{"compound": "P4Te3", "space_group": "R-3m", "method": "LDA", "E_form [eV per atom]": 0.2}